We ran HSE06 on Na replacing Li (Na<sub>Li</sub>) in LiScIrSb (F-43m) (6.25% Na substitution) and found that its lattice constant a is 6.403 Å, its mean distance from the doped site to its 8 nearest neighbours is 2.808 Å and its change in volume per atom is 0.539 %.
When a (100) slab of CaScTaIr<sub>2</sub> (I-4m2) (thickness t = 8.7 Å) is calculated with optB88-vdW, the work function is 3.66 eV.
We ran PBEsol on Cd<sub>2</sub>HgSeTe<sub>2</sub> (Cmc2<sub>1</sub>) and found that its lowest optical phonon at the zone centre (negative if imaginary) is 22.90 cm⁻¹.
We ran AM05 on CsIF<sub>6</sub> (R-3) (remark: doubtful: it includes the strain energy of another functional's geometry) and found that its formation energy is -1.92 eV per atom.
When Pt<sub>2</sub>Au<sub>19</sub>Cu<sub>14</sub> (P1) (closely spaced impurity pair) is calculated with SOGGA, the density of states within about 0.4 eV of the Fermi level is 0.323 states/eV per atom.
When Ba2Sb2As3P (P1) is calculated with r2SCAN, the density of states within about 0.4 eV of the Fermi level is 0.082 states/eV per atom and the energy of mixing from BaSbAs2 and BaSbP2 in the C2/m structure is 6.268 meV/atom.
We ran PBEsol on VCu<sub>5</sub>Al<sub>2</sub> (Pmmm) and found that its density of states within about 0.4 eV of the Fermi level is 0.420 states/eV per atom and its largest spin moment on one atom is 1.054 μB.
When a (101) slab of MoPt<sub>3</sub>Cu<sub>2</sub> (P4/mmm) (thickness t = 8.0 Å) is calculated with r2SCAN+SOC, the work function is 5.17 eV.
We ran HSE06 on the neutral Ir vacancy (V<sub>Ir</sub>) in Ti<sub>2</sub>Ir<sub>2</sub>Sn (P4/mbm) (cell size N<sub>atoms</sub> = 30) and found that its density of states within about 0.4 eV of the Fermi level is 0.310 states/eV per atom.
When Mn<sub>2</sub>Pd<sub>4</sub>MgBi (C2/m) is calculated with PBEsol, the lattice constant a is 7.708 Å, the lattice constant b is 4.454 Å, the lattice constant c is 7.907 Å, the density is 9.941 g/cm³, the mean distance to the nearest neighbour is 2.657 Å and the mean distance from Mg to its 8 nearest neighbours is 2.692 Å.
We ran SOGGA on Li replacing vanadium (Li<sub>V</sub>) in kagome-staircase Ni<sub>3</sub>V<sub>2</sub>O<sub>8</sub> (substituted fraction x = 1/4) (remark: doubtful: it includes the strain energy of another functional's geometry) and found that its substitution energy is 5.03 eV.
When a sheet of ZrReS4 (C2/m) (3 layers) is calculated with rVV10, the cleavage energy is 0.45 J/m².